DFT results

formula & case & method & remark & Bader charge of Ru (ground state) [e] & Bader charge of Ru (with the core hole, counting its charge) [e] \\
\hline
Ru(0001) slab with an ordered (2×2) overlayer of O adatoms in threefold hcp positions (¼ monolayer) & surface Ru atom (bonded to O and 9 Ru, and to C of the adsorbate; 1.1 Å below the adsorbate-free surface's top heavy atom) beside the adsorbed product of the step RuCp2 → C10H9Ru* + H* (RuCp2 dissociates at a C-H bond of a ring), adsorbed at a surface density of 0.99 × 10¹⁴ per cm² & r2SCAN on r2SCAN+rVV10 geometries & the product may have lower forms & 0.31 & -0.01 \\